Relaxed structures from a DFT study of the reaction O-SiH(NMe2)2* + Me2NNH2 → O-SiH(NMe2)(NHNMe2)* + HNMe2 (co-reactant's ligand exchange; following O-H* + SiH(NMe2)3 → O-SiH(NMe2)2* + HNMe2; the grafted Si is bonded to one O of the surface) on α-cristobalite SiO2(101) with 4.9 single silanols per nm²

They can include metastable forms, forms that only their symmetry keeps from distorting, and reference structures, such as a clean host or a free molecule. Many lattices were held, and may come from another functional. Learned potentials proposed many of the starting structures, and made any amorphous part.

A slab (6 C, 36 H, 4 N, 64 O and 33 Si atoms), relaxed in r2SCAN+rVV10 with the first 40 atoms held:
143
Lattice="12.8567 0 0 -2.0524 12.6918 0 0 0 25" pbc="T T F"
H 7.08 2.814 6
H 3.353 5.987 6
H -0.375 9.16 6
H 8.755 12.333 6
H 1.73 0.184 6.474
H 10.859 3.357 6.474
H 7.132 6.53 6.474
H 3.405 9.703 6.474
O 5.86 1.102 7.332
O 2.133 4.275 7.332
O 11.262 7.448 7.332
O 7.535 10.621 7.332
Si 6.589 2.542 7.355
Si 2.862 5.715 7.355
Si -0.866 8.888 7.355
Si 8.264 12.061 7.355
Si 2.254 0.294 7.843
O 9.266 0.518 7.774
Si 11.383 3.467 7.843
O 5.539 3.691 7.774
Si 7.656 6.64 7.843
O 1.812 6.864 7.774
Si 3.929 9.813 7.843
O 10.942 10.037 7.774
O 0 2.816 7.898
O 9.129 5.989 7.898
O 5.402 9.162 7.898
O 1.675 12.335 7.898
Si 5.232 0.017 8.345
O 2.383 1.84 8.29
Si 1.505 3.19 8.345
O 11.512 5.013 8.29
Si 10.634 6.363 8.345
O 7.785 8.186 8.29
Si 6.907 9.536 8.345
O 4.058 11.358 8.29
O 7.806 2.577 8.414
O 4.078 5.75 8.414
O 0.351 8.923 8.414
O 9.48 12.096 8.414
Si 9.1 1.721 8.842
Si 5.38 4.891 8.849
O 10.41 2.668 8.868
O 6.679 5.851 8.865
Si 1.651 8.064 8.859
O 2.955 9.019 8.867
Si 10.779 11.243 8.855
O -0.769 12.188 8.869
O 5.219 0.627 9.848
O 1.575 3.834 9.817
O 10.677 7.008 9.823
O 6.956 10.156 9.83
O 8.839 1.148 10.326
O 5.214 4.279 10.333
O 1.456 7.499 10.364
O 10.555 10.724 10.373
O 0.164 2.102 11.176
O 9.23 5.322 11.215
Si 4.625 0.389 11.334
Si 0.921 3.536 11.255
Si 10.025 6.732 11.267
O 5.473 8.528 11.272
Si 6.287 9.926 11.275
O 1.824 11.643 11.361
O -0.143 4.715 11.567
O 9.014 7.938 11.626
O 5.305 11.167 11.573
O 3.604 1.575 11.731
Si 9.422 1.342 11.818
O 10.887 0.677 11.893
Si 5.708 4.512 11.858
Si 1.938 7.654 11.905
Si 11.06 10.885 11.901
O 7.18 3.893 12.121
O 3.422 7.052 12.109
O -0.325 10.259 12.062
O 9.58 2.901 12.216
O 5.838 6.088 12.177
Si 12.379 1.139 12.311
Si 8.728 4.268 12.346
O 5.833 0.421 12.415
O 2.059 3.568 12.394
O 11.187 6.714 12.393
Si 4.967 7.434 12.363
O 2.019 9.203 12.357
O 7.452 9.923 12.4
Si 1.21 10.6 12.444
O -1.697 12.43 12.41
Si -0.361 5.817 12.733
Si 5.115 12.262 12.744
O 8.428 0.583 12.842
Si 3.398 2.757 12.838
O 4.661 3.771 12.829
O 0.909 6.815 12.839
Si 8.77 9.064 12.763
O 10.033 10.074 12.863
O 12.421 1.974 13.696
O 8.968 4.937 13.819
O 5.152 8.015 13.869
O 1.235 11.231 13.93
H -0.494 4.081 14.104
H 9.891 4.924 14.118
O -0.701 5.031 14.123
O 4.964 11.471 14.136
H 6.055 8.214 14.152
O 8.453 8.35 14.194
O 3.268 2.224 14.345
H 8.725 7.429 14.288
H -0.633 12.428 14.443
H 2.024 11.284 14.533
H 12.583 1.448 14.56
H 2.591 1.562 14.642
H 6.649 2.262 14.909
H 3.59 9.285 15.034
H 5.214 1.274 15.202
N 1.545 0.279 15.295
H 10.164 11.492 15.266
C 6.109 1.683 15.674
Si 4.718 11.713 15.732
N 0.252 0.617 15.807
H 1.987 9.326 15.782
C 3.029 9.641 15.9
H -0.021 12.351 15.95
N 3.097 11.111 15.993
H 8.781 1.669 16.095
N 6.939 0.629 16.238
C 10.273 12.122 16.151
H 5.782 2.383 16.454
H 5.713 10.905 16.474
H 9.28 12.432 16.485
H 0.978 2.401 16.606
C 8.166 1.125 16.83
H 3.437 9.156 16.799
C 0.423 1.523 16.937
H 10.757 11.54 16.95
H 1.346 11.204 17.139
H 8.758 0.299 17.232
C 2.374 11.589 17.168
H 2.344 12.681 17.183
H 12.296 1.827 17.299
H 7.945 1.816 17.655
H 0.971 1.04 17.761
H 2.819 11.24 18.113

A slab (4 C, 28 H, 2 N, 64 O and 33 Si atoms), relaxed in r2SCAN+rVV10 with the first 40 atoms held:
131
Lattice="12.8567 0 0 -2.0524 12.6918 0 0 0 25" pbc="T T F"
H 7.08 2.814 6
H 3.353 5.987 6
H -0.375 9.16 6
H 8.755 12.333 6
H 1.73 0.184 6.474
H 10.859 3.357 6.474
H 7.132 6.53 6.474
H 3.405 9.703 6.474
O 5.86 1.102 7.332
O 2.133 4.275 7.332
O 11.262 7.448 7.332
O 7.535 10.621 7.332
Si 6.589 2.542 7.355
Si 2.862 5.715 7.355
Si -0.866 8.888 7.355
Si 8.264 12.061 7.355
Si 2.254 0.294 7.843
O 9.266 0.518 7.774
Si 11.383 3.467 7.843
O 5.539 3.691 7.774
Si 7.656 6.64 7.843
O 1.812 6.864 7.774
Si 3.929 9.813 7.843
O 10.942 10.037 7.774
O 0 2.816 7.898
O 9.129 5.989 7.898
O 5.402 9.162 7.898
O 1.675 12.335 7.898
Si 5.232 0.017 8.345
O 2.383 1.84 8.29
Si 1.505 3.19 8.345
O 11.512 5.013 8.29
Si 10.634 6.363 8.345
O 7.785 8.186 8.29
Si 6.907 9.536 8.345
O 4.058 11.358 8.29
O 7.806 2.577 8.414
O 4.078 5.75 8.414
O 0.351 8.923 8.414
O 9.48 12.096 8.414
Si 9.107 1.72 8.85
O 10.408 2.677 8.865
Si 5.376 4.887 8.855
O 6.678 5.845 8.868
Si 1.652 8.07 8.864
O 2.959 9.019 8.865
Si 10.778 11.239 8.852
O -0.773 12.192 8.867
O 5.28 0.642 9.831
O 1.523 3.854 9.811
O 10.653 7.001 9.827
O 6.919 10.17 9.827
O 8.922 1.149 10.349
O 5.175 4.268 10.338
O 1.465 7.566 10.393
O 10.552 10.68 10.35
O 0.049 2.196 11.216
Si 0.837 3.612 11.242
O 9.135 5.384 11.238
O 1.752 11.664 11.23
Si 4.592 0.386 11.261
Si 9.958 6.781 11.261
O 5.456 8.53 11.271
Si 6.243 9.947 11.272
O 3.561 1.6 11.549
O -0.172 4.827 11.573
O 8.968 8.013 11.585
O 5.243 11.175 11.582
Si 9.381 1.393 11.882
Si 5.622 4.492 11.88
Si 1.902 7.767 11.947
Si 11.036 10.9 11.881
O -0.353 10.276 12.089
O 10.848 0.787 12.163
O 9.501 2.965 12.233
O 7.102 3.913 12.162
O 5.709 6.065 12.2
O 3.371 7.155 12.206
O -1.691 12.469 12.253
O 5.72 0.39 12.426
Si 12.399 1.162 12.369
O 2.01 3.626 12.355
Si 8.645 4.326 12.373
O 11.107 6.777 12.403
Si 4.94 7.47 12.393
O 1.991 9.317 12.411
O 7.407 9.98 12.395
Si 1.166 10.712 12.416
Si 3.297 2.708 12.7
Si -0.415 5.926 12.742
Si 8.728 9.121 12.745
O 8.312 0.633 12.825
O 4.582 3.687 12.838
O 9.992 10.126 12.847
Si 5.036 12.268 12.76
O 0.838 6.942 12.854
O -0.202 1.872 13.818
O 8.88 5 13.841
O 1.21 11.538 13.811
O 5.231 8.053 13.874
H 3.034 0.957 14.048
H 0.723 1.858 14.113
O 2.872 1.916 14.066
O -0.748 5.162 14.144
H 6.153 8.23 14.109
H -0.44 4.251 14.235
H 9.793 4.972 14.162
O 8.377 8.382 14.156
O 4.901 11.509 14.165
H 8.733 7.497 14.3
H 1.979 11.736 14.427
H 5.957 1.26 14.832
H 3.123 8.111 15.142
H 2.175 9.604 15.152
C 5.401 1.04 15.745
H 4.505 1.662 15.743
Si 4.399 11.283 15.706
C 2.837 8.976 15.751
N 2.977 12.304 15.81
N 4.009 9.714 16.189
H 5.24 8.017 16.437
H 6.019 1.332 16.607
H 2.267 8.612 16.618
H 5.489 11.749 16.591
H 1.176 12.682 16.826
C 4.91 8.905 16.99
H 1.8 11.035 17.024
C 2.085 12.084 16.956
H 5.793 9.48 17.279
H 4.409 8.565 17.907
H 2.551 12.381 17.907

A slab (4 C, 28 H, 2 N, 64 O and 33 Si atoms), relaxed in r2SCAN+rVV10 with the first 40 atoms held:
131
Lattice="12.8567 0 0 -2.0524 12.6918 0 0 0 25" pbc="T T F"
H 7.08 2.814 6
H 3.353 5.987 6
H -0.375 9.16 6
H 8.755 12.333 6
H 1.73 0.184 6.474
H 10.859 3.357 6.474
H 7.132 6.53 6.474
H 3.405 9.703 6.474
O 5.86 1.102 7.332
O 2.133 4.275 7.332
O 11.262 7.448 7.332
O 7.535 10.621 7.332
Si 6.589 2.542 7.355
Si 2.862 5.715 7.355
Si -0.866 8.888 7.355
Si 8.264 12.061 7.355
Si 2.254 0.294 7.843
O 9.266 0.518 7.774
Si 11.383 3.467 7.843
O 5.539 3.691 7.774
Si 7.656 6.64 7.843
O 1.812 6.864 7.774
Si 3.929 9.813 7.843
O 10.942 10.037 7.774
O 0 2.816 7.898
O 9.129 5.989 7.898
O 5.402 9.162 7.898
O 1.675 12.335 7.898
Si 5.232 0.017 8.345
O 2.383 1.84 8.29
Si 1.505 3.19 8.345
O 11.512 5.013 8.29
Si 10.634 6.363 8.345
O 7.785 8.186 8.29
Si 6.907 9.536 8.345
O 4.058 11.358 8.29
O 7.806 2.577 8.414
O 4.078 5.75 8.414
O 0.351 8.923 8.414
O 9.48 12.096 8.414
Si 9.107 1.722 8.849
O 10.409 2.678 8.866
Si 5.376 4.888 8.857
O 6.679 5.846 8.867
Si 1.651 8.07 8.863
O 2.959 9.017 8.865
Si 10.777 11.239 8.851
O -0.773 12.191 8.867
O 5.283 0.65 9.825
O 1.529 3.84 9.819
O 10.653 7.004 9.825
O 6.92 10.15 9.834
O 5.177 4.291 10.348
O 10.542 10.677 10.347
O 8.926 1.155 10.351
O 1.454 7.562 10.389
O 0.055 2.175 11.218
O 9.139 5.374 11.226
O 1.764 11.648 11.2
Si 4.591 0.378 11.251
Si 0.849 3.589 11.254
Si 9.958 6.773 11.257
O 5.464 8.528 11.324
Si 6.255 9.942 11.286
O 3.553 1.584 11.542
O -0.158 4.805 11.587
O 8.961 7.997 11.588
O 5.261 11.183 11.571
Si 9.391 1.397 11.882
Si 5.623 4.496 11.893
Si 1.896 7.755 11.941
Si 11.042 10.883 11.873
O -0.343 10.262 12.052
O 10.853 0.78 12.165
O 9.511 2.968 12.243
O 7.106 3.914 12.16
O 3.362 7.132 12.185
O 5.708 6.063 12.255
O -1.689 12.449 12.262
O 5.728 0.402 12.405
Si 12.406 1.145 12.373
O 2.011 3.582 12.381
Si 8.649 4.327 12.369
O 11.108 6.761 12.396
Si 4.919 7.463 12.428
O 1.996 9.303 12.411
O 7.424 9.984 12.403
Si 1.175 10.701 12.391
Si 3.313 2.677 12.713
Si -0.415 5.913 12.743
Si 5.042 12.283 12.736
O 8.319 0.645 12.827
O 4.588 3.672 12.836
Si 8.736 9.107 12.75
O 10.01 10.099 12.845
O 0.833 6.934 12.853
O -0.196 1.852 13.825
O 8.879 5.012 13.835
O 1.257 11.555 13.764
O 5.135 8.049 13.925
H 3.079 0.901 14.032
H 0.722 1.825 14.136
O 2.958 1.867 14.087
O -0.758 5.16 14.15
O 4.897 11.507 14.136
H 9.794 4.989 14.154
H 6.043 8.245 14.194
O 8.399 8.37 14.163
H -0.432 4.257 14.254
H 8.703 7.461 14.273
H 1.971 11.44 14.486
H 6.731 2.313 14.834
H 5.22 1.404 14.978
H 3.414 9.332 15.052
C 6.078 1.777 15.539
H 1.736 9.457 15.613
Si 4.539 11.769 15.71
C 2.77 9.75 15.829
N 2.875 11.224 15.847
N 6.779 0.688 16.202
H 8.663 1.656 16.284
H 5.706 2.504 16.272
H 5.438 10.93 16.529
H 0.996 11.517 16.735
H 3.057 9.314 16.795
H 4.167 0.193 16.901
C 7.948 1.137 16.939
C 2.041 11.797 16.908
H 8.46 0.291 17.402
H 7.655 1.835 17.734
H 2.33 11.435 17.904

A slab (4 C, 29 H, 3 N, 64 O and 33 Si atoms), relaxed in r2SCAN+rVV10 with the first 40 atoms held:
133
Lattice="12.8567 0 0 -2.0524 12.6918 0 0 0 25" pbc="T T F"
H 7.08 2.814 6
H 3.353 5.987 6
H -0.375 9.16 6
H 8.755 12.333 6
H 1.73 0.184 6.474
H 10.859 3.357 6.474
H 7.132 6.53 6.474
H 3.405 9.703 6.474
O 5.86 1.102 7.332
O 2.133 4.275 7.332
O 11.262 7.448 7.332
O 7.535 10.621 7.332
Si 6.589 2.542 7.355
Si 2.862 5.715 7.355
Si -0.866 8.888 7.355
Si 8.264 12.061 7.355
Si 2.254 0.295 7.843
O 9.267 0.518 7.774
Si 11.383 3.467 7.843
O 5.539 3.691 7.774
Si 7.656 6.64 7.843
O 1.812 6.864 7.774
Si 3.929 9.813 7.843
O 10.941 10.037 7.774
O 0 2.816 7.898
O 9.129 5.989 7.898
O 5.402 9.162 7.898
O 1.675 12.335 7.898
Si 5.232 0.017 8.345
O 2.383 1.84 8.29
Si 1.505 3.19 8.345
O 11.512 5.013 8.29
Si 10.634 6.363 8.345
O 7.785 8.186 8.29
Si 6.907 9.536 8.345
O 4.058 11.358 8.29
O 7.806 2.577 8.414
O 4.078 5.75 8.414
O 0.351 8.923 8.414
O 9.481 12.096 8.414
Si 9.11 1.722 8.848
Si 10.773 11.236 8.848
O 10.409 2.679 8.864
Si 5.379 4.892 8.853
O 6.68 5.85 8.865
Si 1.649 8.066 8.855
O 2.956 9.017 8.867
O -0.774 12.185 8.868
O 5.269 0.639 9.831
O 1.55 3.818 9.832
O 10.683 7.015 9.816
O 6.895 10.161 9.839
O 8.949 1.15 10.349
O 10.493 10.658 10.328
O 5.2 4.315 10.351
O 1.446 7.497 10.356
O 0.137 2.112 11.235
O 9.205 5.341 11.187
Si 10.004 6.749 11.247
O 1.785 11.648 11.249
Si 4.607 0.379 11.278
Si 0.904 3.539 11.28
O 5.485 8.526 11.332
Si 6.284 9.936 11.315
O 3.591 1.592 11.599
O -0.131 4.734 11.621
O 8.984 7.947 11.588
O 5.295 11.152 11.705
Si 11.064 10.812 11.833
Si 9.453 1.389 11.87
Si 5.686 4.516 11.884
Si 1.925 7.682 11.892
O -0.323 10.16 11.882
O 10.909 0.751 12.134
O 7.166 3.914 12.122
O 3.396 7.055 12.107
O 9.58 2.958 12.233
O -1.642 12.367 12.249
Si 8.71 4.312 12.342
O 5.786 6.081 12.274
O 2.042 9.236 12.32
Si 1.164 10.603 12.334
O 5.772 0.427 12.402
Si 12.47 1.072 12.372
O 2.053 3.551 12.422
O 11.158 6.732 12.38
Si 4.929 7.445 12.408
O 7.48 9.945 12.404
Si -0.379 5.871 12.747
O 8.379 0.662 12.829
Si 3.39 2.699 12.767
O 4.655 3.711 12.834
O 0.886 6.874 12.842
Si 8.78 9.052 12.756
O 10.07 10.027 12.842
Si 5.078 12.332 12.791
O -0.135 1.742 13.838
O 8.935 5.018 13.8
O 1.157 11.291 13.788
O 5.039 8.056 13.917
H 9.844 4.981 14.134
H 0.768 1.655 14.178
O 3.111 1.983 14.195
O -0.742 5.159 14.17
H 8.703 7.375 14.233
H 5.931 8.244 14.237
O 8.456 8.307 14.166
H -0.371 4.281 14.324
O 4.921 11.73 14.277
H 3.722 1.271 14.478
H 1.805 10.926 14.456
H 3.419 9.545 14.912
H 6.68 1.697 15.056
N 3.034 10.299 15.496
Si 4.042 11.706 15.641
H 5.278 2.548 15.71
N 5.127 0.448 15.776
H 1.208 8.384 15.773
C 5.928 1.679 15.85
H 0.509 10 16.042
C 1.163 9.239 16.47
H 3.519 7.947 16.621
H 3.47 1.319 16.732
N 2.483 9.805 16.728
H 1.413 12.237 16.71
C 4.098 0.427 16.823
H 6.441 1.789 16.818
H 4.97 11.607 16.794
C 3.372 8.804 17.302
H 0.739 8.9 17.417
H 4.342 9.255 17.515
H 4.526 0.415 17.837
H 2.941 8.441 18.237

A slab (4 C, 29 H, 3 N, 64 O and 33 Si atoms), relaxed in r2SCAN+rVV10 with the first 40 atoms held:
133
Lattice="12.8567 0 0 -2.0524 12.6918 0 0 0 25" pbc="T T F"
H 7.08 2.814 6
H 3.353 5.987 6
H -0.375 9.16 6
H 8.755 12.333 6
H 1.73 0.184 6.474
H 10.859 3.357 6.474
H 7.132 6.53 6.474
H 3.405 9.703 6.474
O 5.86 1.102 7.332
O 2.133 4.275 7.332
O 11.262 7.448 7.332
O 7.535 10.621 7.332
Si 6.589 2.542 7.355
Si 2.862 5.715 7.355
Si -0.866 8.888 7.355
Si 8.264 12.061 7.355
Si 2.254 0.295 7.843
O 9.267 0.518 7.774
Si 11.383 3.467 7.843
O 5.539 3.691 7.774
Si 7.656 6.64 7.843
O 1.812 6.864 7.774
Si 3.929 9.813 7.843
O 10.941 10.037 7.774
O 0 2.816 7.898
O 9.129 5.989 7.898
O 5.402 9.162 7.898
O 1.675 12.335 7.898
Si 5.232 0.017 8.345
O 2.383 1.84 8.29
Si 1.505 3.19 8.345
O 11.512 5.013 8.29
Si 10.634 6.363 8.345
O 7.785 8.186 8.29
Si 6.907 9.536 8.345
O 4.058 11.358 8.29
O 7.806 2.577 8.414
O 4.078 5.75 8.414
O 0.351 8.923 8.414
O 9.481 12.096 8.414
Si 9.108 1.722 8.848
O 10.409 2.678 8.865
Si 5.378 4.89 8.853
O 6.68 5.848 8.866
Si 1.651 8.067 8.856
O 2.956 9.019 8.866
Si 10.777 11.238 8.851
O -0.774 12.19 8.867
O 5.266 0.659 9.82
O 1.543 3.828 9.826
O 10.663 7.005 9.824
O 6.893 10.167 9.834
O 8.934 1.148 10.347
O 5.191 4.291 10.343
O 10.54 10.665 10.342
O 1.458 7.509 10.363
O 0.098 2.145 11.225
O 9.176 5.351 11.219
O 1.763 11.665 11.213
Si 4.595 0.39 11.259
Si 0.877 3.565 11.266
Si 9.983 6.756 11.26
O 5.485 8.518 11.315
Si 6.263 9.939 11.302
O 3.564 1.594 11.582
O -0.145 4.771 11.601
O 8.976 7.966 11.603
O 5.252 11.14 11.677
Si 9.419 1.378 11.873
Si 5.66 4.5 11.879
Si 1.925 7.711 11.903
Si 11.068 10.85 11.862
O -0.318 10.216 12.009
O 10.883 0.756 12.136
O 7.137 3.897 12.139
O 3.391 7.085 12.147
O 9.543 2.947 12.242
O 5.766 6.066 12.24
O 2.034 9.266 12.327
O -1.658 12.412 12.259
O 5.756 0.434 12.381
Si 12.437 1.108 12.367
O 2.026 3.574 12.408
Si 8.679 4.305 12.36
O 11.139 6.746 12.393
Si 4.942 7.445 12.408
O 7.457 9.97 12.393
Si 1.201 10.658 12.364
Si 3.35 2.7 12.745
Si -0.388 5.893 12.743
O 8.355 0.625 12.823
O 4.616 3.706 12.831
O 0.87 6.907 12.842
Si 8.76 9.088 12.756
O 10.045 10.068 12.846
Si 5.039 12.304 12.783
O -0.178 1.8 13.828
O 8.901 4.995 13.825
O 1.341 11.43 13.771
O 5.12 8.03 13.911
H 0.734 1.751 14.151
O 3.033 1.954 14.159
H 9.814 4.973 14.151
O -0.726 5.163 14.163
H 6.016 8.254 14.196
O 8.419 8.363 14.174
O 4.844 11.674 14.245
H 3.404 1.065 14.272
H -0.389 4.266 14.282
H 8.693 7.444 14.273
H 6.625 1.688 14.415
H 1.744 10.96 14.588
H 3.027 8.571 14.891
H 1.26 8.496 15.15
H 5.427 2.589 15.334
C 6.255 1.877 15.421
C 2.22 8.769 15.595
Si 4.49 11.825 15.828
N 2.215 10.197 15.924
H 7.059 2.366 15.994
N 5.791 0.655 16.069
N 3.487 10.575 16.428
H 2.375 8.162 16.501
H 0.195 10.209 16.463
H 5.736 11.597 16.602
C 1.155 10.508 16.888
H 3.853 9.916 17.109
H 1.143 11.582 17.07
H 4.318 1.557 17.275
C 5.229 0.954 17.379
H 1.312 9.978 17.839
H 4.978 0.035 17.911
H 5.934 1.525 18.003

A slab (4 C, 29 H, 3 N, 64 O and 33 Si atoms), relaxed in r2SCAN+rVV10 with the first 40 atoms held:
133
Lattice="12.8567 0 0 -2.0524 12.6918 0 0 0 25" pbc="T T F"
H 7.08 2.814 6
H 3.353 5.987 6
H -0.375 9.16 6
H 8.755 12.333 6
H 1.73 0.184 6.474
H 10.859 3.357 6.474
H 7.132 6.53 6.474
H 3.405 9.703 6.474
O 5.86 1.102 7.332
O 2.133 4.275 7.332
O 11.262 7.448 7.332
O 7.535 10.621 7.332
Si 6.589 2.542 7.355
Si 2.862 5.715 7.355
Si -0.866 8.888 7.355
Si 8.264 12.061 7.355
Si 2.254 0.295 7.843
O 9.267 0.518 7.774
Si 11.383 3.467 7.843
O 5.539 3.691 7.774
Si 7.656 6.64 7.843
O 1.812 6.864 7.774
Si 3.929 9.813 7.843
O 10.941 10.037 7.774
O 0 2.816 7.898
O 9.129 5.989 7.898
O 5.402 9.162 7.898
O 1.675 12.335 7.898
Si 5.232 0.017 8.345
O 2.383 1.84 8.29
Si 1.505 3.19 8.345
O 11.512 5.013 8.29
Si 10.634 6.363 8.345
O 7.785 8.186 8.29
Si 6.907 9.536 8.345
O 4.058 11.358 8.29
O 7.806 2.577 8.414
O 4.078 5.75 8.414
O 0.351 8.923 8.414
O 9.481 12.096 8.414
Si 9.107 1.722 8.848
O 10.409 2.677 8.865
Si 5.377 4.889 8.853
O 6.679 5.847 8.867
Si 1.651 8.069 8.863
O 2.958 9.018 8.865
Si 10.775 11.238 8.851
O -0.773 12.188 8.868
O 5.295 0.649 9.823
O 1.539 3.819 9.831
O 10.67 7.01 9.82
O 6.893 10.164 9.835
O 8.919 1.153 10.347
O 5.183 4.28 10.339
O 10.517 10.676 10.342
O 1.463 7.55 10.387
Si 4.604 0.36 11.245
O 0.081 2.138 11.228
O 9.182 5.341 11.193
Si 9.982 6.75 11.249
O 1.788 11.626 11.179
Si 0.877 3.55 11.273
O 5.486 8.508 11.313
Si 6.263 9.93 11.303
O 3.554 1.558 11.535
O -0.131 4.763 11.618
O 8.969 7.956 11.588
O 5.258 11.137 11.68
Si 9.399 1.38 11.874
Si 5.648 4.482 11.878
Si 1.912 7.739 11.938
Si 11.046 10.85 11.861
O -0.335 10.226 11.978
O 10.86 0.746 12.127
O 7.136 3.905 12.13
O 9.535 2.947 12.25
O 5.731 6.046 12.244
O 3.382 7.124 12.182
Si 8.679 4.312 12.346
O -1.682 12.41 12.279
O 5.734 0.402 12.403
Si 12.408 1.105 12.369
O 2.032 3.526 12.409
O 11.135 6.739 12.384
Si 4.943 7.445 12.419
O 2.001 9.288 12.406
O 7.457 9.958 12.394
Si 1.17 10.68 12.358
Si 3.358 2.645 12.719
Si 8.755 9.068 12.749
O 8.333 0.635 12.827
O 4.619 3.656 12.824
Si -0.393 5.892 12.75
O 10.039 10.049 12.844
Si 5.038 12.292 12.793
O 0.859 6.909 12.853
O 1.211 11.54 13.725
O -0.233 1.807 13.829
O 8.911 5.028 13.799
O 5.18 8.024 13.915
H 3.124 0.854 14.004
O 3.11 1.825 14.113
H 9.826 5.002 14.119
H 0.659 1.736 14.196
O -0.754 5.163 14.165
H 8.693 7.403 14.243
H 6.093 8.199 14.181
O 8.412 8.323 14.157
H -0.425 4.263 14.286
O 4.861 11.634 14.253
H 1.87 11.358 14.507
H 7.818 2.344 14.814
H 3.646 9.424 14.922
H 6.486 3.5 15.077
H 5.046 1.474 15.288
H 1.991 9.168 15.502
C 7.25 2.878 15.577
C 2.943 9.666 15.718
Si 4.198 12.084 15.686
N 5.805 1.024 15.802
N 2.732 11.122 15.798
H 7.927 3.537 16.126
N 6.661 1.918 16.498
H 3.331 9.264 16.664
H 0.848 10.941 16.707
H 5.164 11.776 16.754
C 1.798 11.456 16.881
H 1.617 12.531 16.903
H 5.068 3.174 17.149
C 5.912 2.584 17.551
H 2.181 11.144 17.862
H 6.578 3.258 18.095
H 5.519 1.838 18.243

A slab (4 C, 29 H, 3 N, 64 O and 33 Si atoms), relaxed in r2SCAN+rVV10 with the first 40 atoms held:
133
Lattice="12.8567 0 0 -2.0524 12.6918 0 0 0 25" pbc="T T F"
H 7.08 2.814 6
H 3.353 5.987 6
H -0.375 9.16 6
H 8.755 12.333 6
H 1.73 0.184 6.474
H 10.859 3.357 6.474
H 7.132 6.53 6.474
H 3.405 9.703 6.474
O 5.86 1.102 7.332
O 2.133 4.275 7.332
O 11.262 7.448 7.332
O 7.535 10.621 7.332
Si 6.589 2.542 7.355
Si 2.862 5.715 7.355
Si -0.866 8.888 7.355
Si 8.264 12.061 7.355
Si 2.254 0.294 7.843
O 9.266 0.518 7.774
Si 11.383 3.467 7.843
O 5.539 3.691 7.774
Si 7.656 6.64 7.843
O 1.812 6.864 7.774
Si 3.929 9.813 7.843
O 10.942 10.037 7.774
O 0 2.816 7.898
O 9.129 5.989 7.898
O 5.402 9.162 7.898
O 1.675 12.335 7.898
Si 5.232 0.017 8.345
O 2.383 1.84 8.29
Si 1.505 3.19 8.345
O 11.512 5.013 8.29
Si 10.634 6.363 8.345
O 7.785 8.186 8.29
Si 6.907 9.536 8.345
O 4.058 11.358 8.29
O 7.806 2.577 8.414
O 4.078 5.75 8.414
O 0.351 8.923 8.414
O 9.48 12.096 8.414
Si 9.107 1.72 8.849
Si 5.381 4.893 8.841
Si 10.774 11.237 8.849
O 10.408 2.677 8.866
O 6.68 5.852 8.866
Si 1.652 8.066 8.859
O 2.956 9.02 8.866
O -0.774 12.187 8.869
O 5.249 0.642 9.836
O 1.551 3.808 9.838
O 10.676 7.012 9.82
O 6.905 10.186 9.825
O 8.93 1.141 10.348
O 5.208 4.275 10.319
O 10.503 10.653 10.328
O 1.478 7.501 10.365
O 0.105 2.126 11.243
O 9.222 5.337 11.214
Si 4.604 0.399 11.297
Si 0.894 3.54 11.284
Si 10.012 6.751 11.26
O 5.479 8.55 11.288
Si 6.278 9.957 11.292
O 1.793 11.664 11.285
O 3.597 1.615 11.645
O -0.125 4.752 11.614
O 8.987 7.945 11.608
O 5.28 11.165 11.681
Si 5.704 4.525 11.835
Si 11.074 10.817 11.833
Si 9.44 1.364 11.868
Si 1.956 7.7 11.904
O -0.316 10.166 11.902
O 10.895 0.719 12.113
O 7.17 3.901 12.109
O 3.43 7.082 12.145
O 9.577 2.932 12.231
O 5.835 6.097 12.154
O -1.638 12.375 12.237
Si 8.716 4.291 12.346
O 2.054 9.255 12.326
O 5.78 0.448 12.414
Si 12.45 1.064 12.364
O 2.027 3.537 12.441
O 11.172 6.746 12.388
Si 4.983 7.452 12.375
O 7.474 9.966 12.381
Si 1.168 10.617 12.368
Si -0.359 5.888 12.745
Si 8.77 9.077 12.748
O 8.377 0.637 12.844
Si 3.399 2.747 12.794
O 4.642 3.789 12.801
O 0.91 6.884 12.841
O 10.067 10.039 12.84
Si 5.065 12.315 12.796
O -0.186 1.719 13.843
O 8.927 4.96 13.822
O 1.091 11.29 13.818
O 5.217 8.005 13.883
H 9.841 4.943 14.143
H 6.134 8.17 14.147
H 0.69 1.581 14.228
O -0.718 5.174 14.17
O 8.399 8.362 14.166
O 3.206 2.119 14.27
H -0.315 4.313 14.334
H 8.754 7.477 14.314
O 4.87 11.664 14.256
H 6.936 2.225 14.36
H 1.838 11.279 14.485
H 4.011 1.795 14.742
H 5.942 3.603 14.867
H 3.612 9.293 14.924
C 6.484 2.725 15.216
H 1.912 9.162 15.401
C 2.889 9.557 15.698
Si 4.344 11.819 15.79
N 5.552 1.813 15.889
H 7.282 3.048 15.905
N 2.804 11.02 15.851
N 6.281 0.71 16.421
H 4.31 3.346 16.583
H 3.19 9.071 16.636
H 0.877 10.939 16.662
H 5.344 11.182 16.673
C 1.849 11.387 16.898
H 1.725 12.469 16.929
H 7.04 1.016 17.03
C 4.889 2.516 16.991
H 4.219 1.831 17.511
H 5.625 2.909 17.711
H 2.159 11.036 17.893
